{"compound": "Mo4S3Se3Te2", "space_group": "P3m1", "method": "HSEsol", "calculated bandgap [eV]": 0.00}
{"compound": "HfNb₂WP₄", "space_group": "Pmm2", "method": "HISS", "calculated bandgap [eV]": 0.00}